First-principles data

Formula & Space group & Case & Theory & Result \\
\hline
La1 N1 O2 Sc2 & P$\bar{3}$m1, #164 & - & PBEsol & K$_0$ 177 GPa \\
brownmillerite Sr$_2$MnGaO$_5$ & - & Cu$_{i}^{0}$, supercell size: 36 atoms, reference: pure elements & PBEsol & ΔE$_f$ 2.46 eV \\